{"compound": "amorphous Si3N4 film surface with NH2 and NH site densities of 4.3 and 4.3 nm⁻², respectively", "system": "bis(2,4-dimethylpentadienyl)ruthenium adsorbed on a full inhibitor layer of acetic acid (bound by AcOH + NH2* → C2H3O2* + NH3; 4.3 per nm²), 1.16 nm² supercell, gas pressure 10 Pa", "method": "transition-state theory on rev-vdW-DF2//r²SCAN+rVV10", "remark": "not checked against measurements; one patch of a glass that a learned potential made; the slab has a lower form; with estimated vibrations", "common logarithm of the fraction of sites occupied by the intact molecule at equilibrium at 250 °C, disregarding reactions": -9.5}
{"compound": "Cl at the coincidence interface of Mo(110) with Ti(0001)", "system": "one solute atom per 1.05 nm², matched at 15:14 surface cells, rotated by 0.4°, Ti strained by 1.4% and -0.6%", "method": "r²SCAN", "remark": "this method missed its lab check; an idealized interface, with no sites tried inside the Ti; the partner has distorted; a lower, rearranged form isn't counted; the host has moments that may be an artifact", "Δ(2γ_int) per solute atom in the Rice-Wang model, solute on the Ti fracture surface (negative = embrittling) [eV]": -5.09, "segregation-induced change in ideal work of fracture per unit area, solute ending up on the Ti fracture surface [J/m2]": -0.77}
{"compound": "gaseous InCl2(OPh)", "system": "name: dichloro(phenoxo)indium", "method": "ωB97X-D3(BJ)", "distance between the central In atom and a coordinating Cl atom [Å]": 2.283, "distance between In and O [Å]": 1.966, "∠Cl–In–Cl [degrees]": 121, "minimum bond angle θ(Cl–In–O) [degrees]": 116, "largest Cl–In–O bond angle [degrees]": 123}
{"compound": "gas-phase ion-pair formation e⁻ + YCl2(OEt) → YCl(OEt)⁺ + Cl⁻ + e⁻", "method": "r²SCAN-D4//ωB97X-D3(BJ)", "remark": "not checked against measurements", "thermochemical reaction threshold ΔE(0 K) [eV]": 7.58}
{"compound": "Mg/Ta co-substituted AlN in the layered hexagonal phase, kept flat, with cation-site fractions of 16.7% and 8.33%, respectively", "system": "film constrained in plane to the (0001) net of the wurtzite phase, equibiaxial strain 0%, alloy modeled by one Al36Mg8Ta4N48 SQS", "method": "r²SCAN+rVV10", "volume per cation [Å³]": 19.39, "c/a ratio": 1.393, "mean of the two in-plane normal stresses (positive in tension) [GPa]": -30.4}
{"compound": "gaseous BClBr", "system": "name: bromochloroboron", "method": "binary-encounter-Bethe (BEB) theory on Hartree-Fock orbitals with an ωB97M-V threshold", "remark": "not checked against measurements", "maximum total electron-impact ionization cross section [Å²]": 8.72, "electron impact energy at maximum σ_ion [eV]": 66}
{"compound": "bare TiN(100)", "system": "surface N atom (bonded to 5 Ti, and to Ru of the adsorbate; 0.1 Å below the adsorbate-free surface's top heavy atom) beside intact adsorbed RuO4, coverage 0.86 per nm²", "method": "r²SCAN+rVV10", "remark": "partly dissociated, with a bond stretched by over 18%", "length of the shortest nitrogen–titanium bond [Å]": 1.98, "distance from N to its farthest bonded Ti neighbor [Å]": 2.21, "surface–adsorbate N–Ru bond length [Å]": 1.98}
{"compound": "the reaction Ir(C2H4)2(Cp)* + H* → Ir(C2H4)2* + CpH* on Al/Ir-terminated IrAl(110)", "method": "optB88-vdW//rev-vdW-DF2", "remark": "the same calculation in rev-vdW-DF2 missed its lab check; DFT didn't follow the whole path", "E_a relative to separately adsorbed reactants [eV]": 1.03}
{"compound": "gaseous IrCp(CO)2", "system": "name: dicarbonyl(cyclopentadienyl)iridium", "method": "r²SCAN-D4//ωB97X-D3(BJ)", "remark": "not checked against measurements", "IE_v [eV]": 7.63, "adiabatic IE [eV]": 7.49, "EA_adiab [eV]": 0.46, "VDE (anion) [eV]": 1.36}
{"compound": "I + Tl system (two neutral atoms in free space)", "system": "classical trajectories on the repulsive branch of the lowest potential curve found, I impinging on stationary Tl, laboratory impact energy", "method": "scalar-relativistic r²SCAN", "remark": "not checked against measurements", "stopping cross section due to elastic nuclear collisions at 162 eV [eV Å²]": 467, "stopping cross section due to elastic nuclear collisions at 486 eV [eV Å²]": 922, "stopping cross section due to elastic nuclear collisions at 1621 eV [eV Å²]": 1800, "stopping cross section due to elastic nuclear collisions at 4863 eV [eV Å²]": 3000}
{"compound": "gas-phase reaction NHBr2 → NBr2 + H", "method": "ωB97M(2)//PBE0-D3(BJ)", "remark": "not checked against measurements", "ΔH_diss(298 K) of the bond [kJ/mol]": 348.1}
{"compound": "low-density a-InGaZnO4 (ρ = 5.24 g/cm³)", "system": "O atom (bonded to 2 Ga and 1 Zn at 1.82 to 1.97 Å), defect-free, melt-quenched sample 2", "method": "r²SCAN with semicore states", "remark": "such values missed their lab check; a learned potential made the glass", "¹⁷O quadrupole coupling constant (C_Q) [MHz]": 4.35}
{"compound": "gas-phase electron-impact dissociative ionization IrHCl + e⁻ → Cl⁺ + IrH + 2e⁻", "method": "ωB97M-V//ωB97X-D3(BJ)", "remark": "not checked against measurements", "thermochemical reaction threshold ΔE(0 K) [eV]": 16.39}
{"compound": "glassy Ga2O3", "system": "O atom (bonded to 3 Ga; 3.19 Å from the defect) at interstitial H (charge -1; as a hydroxyl; nearest metals Ga at 2.4 Å, Ga at 2.7 Å, Ga at 3.6 Å, Ga at 3.7 Å and Ga at 3.7 Å)", "method": "r²SCAN", "remark": "such values missed their lab check; a learned potential made the glass; metals trap two of the electrons, and in HSE06 such forms are almost never as stable as charge +1", "¹⁷O quadrupole coupling constant (C_Q) [MHz]": 5.12, "EFG asymmetry parameter η": 0.48}
{"compound": "gas-phase ligand exchange between TiI4 and Al(N(CH3)2)3 to form Ti(N(CH3)2)I3 and Al(N(CH3)2)2I", "method": "transition-state theory with Eckart tunneling on ωB97M-V//ωB97X-D3(BJ)", "remark": "not checked against measurements; part of the path wasn't followed, so the barrier may be higher; overstated, as the saddle lies below the reactants", "base-10 logarithm of the limiting high-pressure rate constant k_∞ in cm³ molecule⁻¹ s⁻¹ at 100 °C": -13.6, "base-10 logarithm of the limiting high-pressure rate constant k_∞ in cm³ molecule⁻¹ s⁻¹ at 200 °C": -14.1, "base-10 logarithm of the limiting high-pressure rate constant k_∞ in cm³ molecule⁻¹ s⁻¹ at 300 °C": -14.3, "base-10 logarithm of the limiting high-pressure rate constant k_∞ in cm³ molecule⁻¹ s⁻¹ at 400 °C": -14.5}
{"compound": "rutile TiO2 codoped with 1 Al_Ti and 1 P_Ti per 8 f.u.", "system": "energetically most favorable arrangement found, stress-free (P1), referred to the ideal rutile cell with a ≤ b", "method": "GGA-PBEsol", "remark": "the same calculation in PBEsol on the r2SCAN+rVV10 structure missed its lab check", "clamped-ion permittivity ε_∞,a": 5.40, "optical dielectric constant along the b axis": 5.66, "high-frequency dielectric constant along c": 6.68}